HSE predicts that Cu<sub>3</sub>AgCd<sub>2</sub>Ge<sub>2</sub>Te<sub>8</sub> (space group C2) has a computed band gap of 0.63 eV. DD-r2SCANH predicts that strontium indium sulfide (space group I422) has an onset of strong absorption (10 per μm) of 4.541 eV, a reflectance at 589 nm of 15.16 %, a refractive index at 589 nm of 2.275, an extinction coefficient at 589 nm of 0.000, a refractive index at 193 nm of 2.459 and an extinction coefficient at 193 nm of 1.368. r2SCAN+rVV10 gives ferrous pyrophosphate (space group C2/m) a largest spin moment on one atom of 3.583 μB. HISS predicts that the Si<sub>As</sub> defect in BaTiAs<sub>2</sub>O<sub>8</sub> (space group C2/m) (1 of 8 replaced) has a computed gap between filled and empty levels of 3.481 eV, a net spin moment of the cell of 1 μB and a largest spin moment on one atom of 0.742 μB. PET-OMat-S+D3(BJ) (machine-learned potential) predicts that the (10-10) surface of K4ZnSb2 (space group R-3m) (6.9 Å film) has a surface energy of 0.44 J/m². r2SCAN+D4 predicts that the Vac<sub>In</sub><sup>×</sup> defect in ordered In<sub>0.5</sub>Al<sub>0.5</sub>As<sub>0.5</sub>Sb<sub>0.5</sub> (space group Pmn2<sub>1</sub>) (32-atom supercell, elemental reference states) (remark: doubtful: it includes the strain energy of another functional's geometry) has a formation energy of 3.81 eV. r2SCAN+D3(BJ)-ATM predicts that the Po<sub>Sr</sub><sup>×</sup> defect in Sr<sub>2</sub>MgPoO<sub>6</sub> (space group C2/m) (30-atom simulation cell) has a computed widest gap near the Fermi level of 1.392 eV and a computed gap between filled and empty levels of 0.838 eV. BEEF-vdW gives the As<sub>N</sub><sup>×</sup> defect (next to 3 Ga and 1 In) in ordered In<sub>0.5</sub>Ga<sub>1.5</sub>NAs (space group Pm) (32-atom simulation cell) a density of states within about 0.4 eV of the Fermi level of 0.082 states/eV per atom. GGA-PBEsol predicts that YNiAlGa (space group Cmc2<sub>1</sub>) has a bulk modulus of 100 GPa. r2SCAN+SOC predicts that the H<sub>i</sub><sup>×</sup> defect in MgZr<sub>2</sub>In (space group I4/mmm) (32-atom simulation cell) has a density of states within about 0.4 eV of the Fermi level of 0.793 states/eV per atom. HSE gives Hf<sub>2</sub>VN<sub>3</sub> (space group P-3m1) (remark: doubtful) a density of states within about 0.4 eV of the Fermi level of 0.386 states/eV per atom. GGA-PBEsol gives Sc<sub>5</sub>CN<sub>4</sub>(100) (space group I4/m) (film 10.7 angstroms in thickness) a work function of 3.74 eV. LDA predicts that the Li<sub>Si</sub><sup>×</sup> defect in Li<sub>2</sub>BaSiTe<sub>4</sub> (space group I-42m) (32-atom simulation cell) (remark: doubtful: the moment doesn't fit the electron count, so bands are partly filled on this k-mesh) has a net spin moment of the cell of 1.427 μB and a largest spin moment on one atom of 0.094 μB. r2SCAN+SOC gives the Pd<sub>Al</sub> defect (site 2 of 2) in D022 titanium trialuminide (1 of 27 replaced) a substitution energy of -0.11 eV. HSE gives the S<sub>I</sub> defect (site 2 of 2) in InSnI<sub>3</sub> (space group Cmcm) (1 of 18 replaced) a substitution energy of 0.85 eV. GGA-PBEsol gives the (001) surface of Na2ThAg2Se4 (space group C2/m) (13.9 Å film) an electron affinity of 2.57 eV.